Computed values

- Sr2Au3In2 (Cmcm): r²SCAN K$_0$ 62 GPa